Computed values

- H-terminated Si(110) (apart from the reaction site), band of the twist of SiH2 bonded to Cl and Si (one mode per cell) at the reacting site after the step SiH2Cl2(g) → SiH2Cl* + Cl* (at two bonded surface atoms (bare Si and bare Si)), cell area 1.3 nm²: r2SCAN+rVV10 (remark: not checked against measurements; this method's intensities are noisy on Si and Ge, and weak ones by twofold or more; the product may have lower forms) IR intensity per cell with the field normal to the surface 1.4 km/mol
- hydroxylated α-cristobalite SiO$_{2}$(101) (single silanols, 4.9 OH/nm²), band of the bend of OH bonded to Si (mixed with the motion of the slab's own bonds; Si-O stretch of OH bonded to Si; 2 modes per cell) at the reacting site before the step O-H* + Hf(NEtMe)4 → O-Hf(NEtMe)3* + HNEtMe, cell area 1.6 nm²: GGA-PBEsol (remark: not checked against measurements) IR intensity per cell with the field normal to the surface 11 km/mol
- β-Si$_{3}$N$_{4}$(0001) with NH$_{2}$ and NH coverages of 6.0 and 6.0 nm⁻², band of the bend of NH bonded to two Si (the 2nd highest in wavenumber of 3 such; one mode per cell) at the reacting site after the step N-H* + SiMe3Cl → N-SiMe2Cl* + CH4, cell area 1.5 nm²: rev-vdW-DF2 (remark: not checked against measurements; the product may have lower forms) IR intensity per cell with the field normal to the surface 0.2 km/mol